{"compound": "TiNiSi4", "space_group": "P4/mmm", "system": "(101) slab, 12.6 Å slab", "method": "GGA-PBEsol", "surface energy [J/m²]": 1.60}
{"compound": "ScCdInO4", "space_group": "R3m", "system": "(11-20) slab, 6.8 Å slab", "method": "r²SCAN", "surface energy [J/m²]": 1.11}
{"compound": "Ga2AlSb3", "space_group": "P3m1", "system": "(11-20) surface, 6.6 Å film", "method": "PET-MAD-S 1.6 (machine-learned potential)", "surface energy [J/m²]": 0.62}
{"compound": "RuRh", "space_group": "R-3m", "system": "(11-20) slab, 4.0 Å slab", "method": "GGA-PBEsol", "surface energy [J/m²]": 3.03}
{"compound": "In5Sb4Bi", "space_group": "R3m", "system": "(11-20) slab, 9.3 Å slab", "method": "PBE+D3", "remark": "doubtful: it includes the strain energy of another functional's geometry", "surface energy [J/m²]": 0.49}
{"compound": "t-hafnium oxide", "system": "(100) slab, 5.4 Å slab", "method": "GGA-PBEsol", "remark": "doubtful: it includes the strain energy of another functional's geometry", "surface energy [J/m²]": 1.92}
{"compound": "Pb3CdTe4", "space_group": "C2/m", "system": "(100) slab, 21.9 Å slab", "method": "GGA-PBEsol", "surface energy [J/m²]": 0.43}
{"compound": "GST124", "space_group": "R-3m", "system": "(10-11) slab, 11.0 Å slab", "method": "GGA-PBEsol", "surface energy [J/m²]": 0.34}